First-principles data

We ran rev-vdW-DF2 on the reaction Mo(N(CH3)2)* + O* → Mo(CH3NCH2)* + OH* on Mo(321) and found that its C-H distance in the transition state (breaking bond) is 1.48 Å, its H-O distance in the transition state (forming bond) is 1.17 Å, its magnitude of the transition state's imaginary frequency (rigid slab) is 1293 cm-1, its net Bader charge on the adsorbate in the transition state is -1.08 e and its zero-point correction to the forward barrier is -0.15 eV.
We ran r2SCAN+rVV10//rev-vdW-DF2 on the reaction CH₃OH* + F* → CH₃O* + HF* on the Ru(0001) surface (remark: the same calculation in rev-vdW-DF2 missed its lab check; a lower minimum lies just before the saddle) and found that its activation barrier from the separately adsorbed reactants is 0.25 eV.
We ran r2SCAN+rVV10 on one strontium atom on an unsupported, defect-free monolayer of 1T-TiS₂ (at the highest point of the minimum-energy path through the sheet) and found that its deformation energy of the sheet is 5.45 eV.
We ran r2SCAN on a free-standing (110) slab, 1.9 nm thick, of cubic Al1 Ru1 [#221] (slab of 9 atomic layers, ordered N adlayer (7.9 atoms/nm²) on the top surface) and found that its height of N above the film's highest atom is 1.00 Å, its shortest distance from adsorbed N to Al is 1.89 Å and its shortest distance from adsorbed N to Ru is 1.92 Å.
We ran PBEsol on wurtzite AlN alloyed with Mg and W at 6.25% and 2.08% of the cation sites, respectively (unstressed, disorder represented by a single Al₄₄Mg₃WN₄₈ quasirandom cell) (remark: the same calculation in r2SCAN+rVV10 missed its lab check) and found that its electromechanical coupling kt² is 9.6 %.
When the dissociation of an isolated FeOF₂ molecule into FeOF and F⁻ upon capture of a free electron is calculated with PBE0-D3(BJ)//ωB97X-D3(BJ) (remark: not checked against measurements; the double hybrid and the other functionals disagree; a ground state's spin is unsure), the thermochemical threshold energy at 0 K is 0.19 eV.
When cubic N1 Ti1 [#225] ([100] compression with full transverse and shear relaxation) is calculated with r2SCAN, the transverse strain (perpendicular to the load and to [010], at 12% compressive strain) is 2.8 %.
When an O atom (bonded to 4 In; 3.74 Å from the defect) at interstitial H (charge +1; as a hydroxyl; nearest metals Zn at 2.5 Å, Zn at 2.6 Å, Ga at 2.7 Å, In at 2.7 Å and In at 2.9 Å) in amorphous mixed oxide of indium, gallium and zinc in the atomic proportions 2:2:1 is calculated with r2SCAN (remark: such values missed their lab check; a learned potential made the glass), the quadrupole coupling C_Q of ¹⁷O is -2.06 MHz and the field-gradient asymmetry η is 0.84.